Relaxed structures from a DFT study of the reaction Si2H6(g) → SiH3* + SiH3* (dissociative adsorption; SiH3 goes to the Al adatom and SiH3 to the Al rest atom) at an adatom and the nearest rest atom (bare Al and bare Al) on clean AlN(0001)-2×2 with Al adatoms

They can include metastable forms, forms that only their symmetry keeps from distorting, and reference structures, such as a clean host or a free molecule. Many lattices were held, and may come from another functional. Learned potentials proposed many of the starting structures, and made any amorphous part.

A slab (51 Al, 3 B, 9 F, 15 H, 48 N and 2 Si atoms), relaxed in r2SCAN+rVV10 with the first 45 atoms held:
128
Lattice="10.7519 0 0 -5.3759 9.3114 0 0 0 30" pbc="T T F"
F 3.006 1.156 6
F 8.248 2.026 6
F -0.502 3.026 6
F -2.37 4.259 6
F 2.872 5.129 6
F 4.874 6.13 6
F 3.006 7.363 6
F -2.504 8.233 6
F -0.502 9.234 6
B 3.584 0 6.457
B -1.792 3.104 6.457
B 3.584 6.208 6.457
H 8.96 0 6.987
H 0.896 1.552 6.987
H 6.272 1.552 6.987
H 3.584 3.104 6.987
H 0.896 4.656 6.987
H 6.272 4.656 6.987
H -1.792 6.208 6.987
H -4.48 7.76 6.987
H 0.896 7.76 6.987
N 3.584 0 7.997
N 8.96 0 7.997
N 0.896 1.552 7.997
N 6.272 1.552 7.997
N -1.792 3.104 7.997
N 3.584 3.104 7.997
N 0.896 4.656 7.997
N 6.272 4.656 7.997
N -1.792 6.208 7.997
N 3.584 6.208 7.997
N -4.48 7.76 7.997
N 0.896 7.76 7.997
Al 1.792 0 8.585
Al 7.168 0 8.585
Al -0.896 1.552 8.585
Al 4.48 1.552 8.585
Al 1.792 3.104 8.585
Al 7.168 3.104 8.585
Al -0.896 4.656 8.585
Al 4.48 4.656 8.585
Al -3.584 6.208 8.585
Al 1.792 6.208 8.585
Al -0.896 7.76 8.585
Al 4.48 7.76 8.585
N 1.783 0.004 10.469
N -0.888 1.542 10.463
N 4.483 1.559 10.475
N 1.794 3.098 10.458
N 7.154 3.104 10.468
N 4.487 4.648 10.473
N -0.893 4.662 10.467
N 1.785 6.213 10.468
N 7.164 6.206 10.462
N -0.885 7.758 10.469
N 4.483 7.768 10.472
N 1.792 9.309 10.469
Al 3.58 -0.001 11.072
Al 8.964 0.006 11.098
Al 0.892 1.552 11.108
Al 6.273 1.552 11.094
Al 3.581 3.106 11.096
Al 8.956 3.093 11.056
Al 0.905 4.654 11.073
Al 6.272 4.654 11.105
Al -1.792 6.216 11.073
Al 3.585 6.206 11.069
Al -4.479 7.765 11.091
Al 0.898 7.757 11.109
N 8.95 3.086 12.927
N 0.913 4.648 12.934
N -1.794 6.224 12.939
N 8.959 0.008 12.974
N 6.277 1.545 12.974
N 0.888 1.56 12.995
N 3.576 3.107 12.975
N 6.279 4.658 13.002
N 3.584 6.199 12.953
N -4.474 7.765 12.963
N 0.9 7.753 13.015
N -1.8 9.306 12.96
Al -0.895 4.646 13.49
Al 1.785 0.006 13.603
Al 7.184 0.007 13.599
Al 4.474 1.548 13.561
Al 9.842 1.565 13.628
Al 1.783 3.114 13.619
Al 7.187 3.089 13.588
Al 4.47 4.657 13.586
Al -3.568 6.231 13.581
Al 1.804 6.17 13.587
Al -0.915 7.76 13.587
Al 4.481 7.757 13.567
N -0.897 4.642 15.299
N 4.47 1.538 15.419
N 4.487 7.749 15.402
N 1.794 0.012 15.491
N 9.821 1.579 15.518
N 1.78 3.134 15.504
N 7.172 3.083 15.494
N 4.492 4.644 15.492
N -3.545 6.23 15.476
N 1.801 6.154 15.496
N -0.903 7.764 15.51
N 1.799 9.297 15.511
Al 6.309 4.673 15.924
Al 0.912 7.713 15.909
Al 3.575 0.022 16.097
Al 6.263 1.532 16.115
Al 0.871 1.572 16.115
Al 3.565 3.095 16.103
Al -1.733 6.118 16.124
Al -4.484 7.764 16.145
Al -1.757 3.205 16.189
Al 0.771 4.643 16.178
Al 3.605 6.209 16.158
Al 3.619 9.298 16.163
H 0.919 1.722 17.735
Al 4.486 7.736 17.973
Al 4.725 1.988 18.1
Al -1.256 5.017 18.389
Si 0.087 3.136 18.685
Si -2.068 9.255 18.708
H 1.974 0.214 19.288
H -0.568 1.953 19.324
H 1.455 3.26 19.281
H -1.468 8.052 19.349
H 4.142 1.028 19.517
